DFT results

* (2 -1 0)-oriented CuLi2O8W2 surface in P-1, no. 2, top layer O (out of CuO4), then Li (out of LiO2), 2 O (out of LiO2), W, CuO3 (out of CuO4) and W, from the bulk band edges: HSE06 E_vac − E_CBM 4.75 eV
* (10-11)-oriented Bi2Br9Cs3 perovskite surface, top layer a half-occupied layer of Br, then CsBr, from the bulk band edges: r2SCAN+rVV10 E_vac − E_CBM 3.57 eV
* LaTiSbO6 in P-31c, (10-12) surface, ending in 2 O over 2 O and TiSb, from the bulk band edges: r2SCAN E_vac − E_CBM 3.99 eV
* (10-10)-oriented La6S14Ti3 surface in P3, no. 143, top layer S, then S, La, TiS and S, from the bulk band edges: r2SCAN E_vac − E_CBM 3.89 eV
* (2 0 -1)-oriented Bi6O16S2Zn surface in C2, no. 5, top layer Bi, then Bi and O, from the bulk band edges: HSE06 E_vac − E_CBM 0.81 eV
* (0 1 0)-oriented BaF7P surface in P-1, no. 2, top layer F, then F and Ba, from the bulk band edges: HSE06 E_vac − E_CBM 0.59 eV
* (1 1 0)-oriented AgGaO4Zn2 surface in I-42m, no. 121, top layer O, then 2 Zn, from the bulk band edges: HSE06 E_vac − E_CBM 5.25 eV
* (1 1 0)-oriented C12H8N4S4Zn surface in C2/c, no. 15, top layer H, then S (out of CS), S, C (out of CS), S and C, from the bulk band edges: r2SCAN+rVV10 E_vac − E_CBM 2.81 eV
* (2 0 1)-oriented BaGa2Sb2 surface in Pnma, no. 62, top layer Sb, then Ba and Ga, from the bulk band edges: HSE06 E_vac − E_CBM 3.46 eV
* PbIn2S4 in Pnma, (001) surface, ending in S over PbS, from the bulk band edges: HSE06 E_vac − E_CBM 4.23 eV
* (0 1 0)-oriented MgSe2Zn surface in Pmn21, no. 31, top layer ZnSe, then MgSe, from the bulk band edges: r2SCAN+rVV10 E_vac − E_CBM 3.98 eV
* (1 0 0)-oriented O5Sc2Se surface in P21/c, no. 14, top layer O, then Se, from the bulk band edges: r2SCAN E_vac − E_CBM 2.19 eV
* (1 0 0)-oriented Hf3O12SnSr4 surface in P-1, no. 2, top layer 2 O, then O and Sr2HfSn, from the bulk band edges: HSE06 E_vac − E_CBM 1.31 eV
* (0 1 0)-oriented Cu2GeMnSe4 surface in Pmn21, no. 31, top layer 2 Se, then 2 Cu, from the bulk band edges: HSE06 E_vac − E_CBM 4.28 eV
* (1 1 1)-oriented half-Heusler BiPdY surface, top layer Bi, then Pd, from the bulk band edges: HSE06 E_vac − E_CBM 4.39 eV
* (1 0 -4)-oriented BiF3N2 surface in P21/m, no. 11, top layer 3 F (out of BiF3N2), then BiN2 (out of BiF3N2) and BiF3N2, from the bulk band edges: r2SCAN+rVV10 E_vac − E_CBM 2.84 eV
* K3O(NO2) in I4cm, (310) surface, ending in O over K, O and 2 N, from the bulk band edges: HSE06 E_vac − E_CBM 1.68 eV
* (1 0 0)-oriented Bi2O9SrTa2 surface in Cmc21, no. 36, top layer O, then Bi, from the bulk band edges: HSE06 E_vac − E_CBM 2.18 eV [measured: Bi2O9SrTa2 (Cmc21): electron affinity = 3.4 eV (film, XPS)]
* (1 1 0)-oriented weberite-type Gd3NbO7 surface in Cmcm, no. 63, top layer a half-occupied layer of O, then 3 O, from the bulk band edges: r2SCAN E_vac − E_CBM 3.58 eV
* (1 0 1)-oriented In2IrO6 surface in P42/mnm, no. 136, top layer InO, then O, from the bulk band edges: HSE06 E_vac − E_CBM 5.65 eV
* (1 1 1)-oriented HNdO surface in P4/nmm, no. 129, top layer Nd, then Nd2H4O4, from the bulk band edges: HSE06 (remark: 4f levels left out) E_vac − E_CBM 1.45 eV
* (0 0 1)-oriented CaO11P4 surface in P21/c, no. 14, top layer a half-occupied layer of O, then a half-occupied layer of O and 2 O, from the bulk band edges: r2SCAN E_vac − E_CBM 2.63 eV
* (0 1 1)-oriented BaP10 surface in Cmc21, no. 36, top layer 2 P, then 2 P and Ba, from the bulk band edges: r2SCAN E_vac − E_CBM 3.52 eV
* La2MgVO6 in R-3, (0001) surface, ending in LaO3 over V, from the bulk band edges: r2SCAN+U E_vac − E_CBM 2.53 eV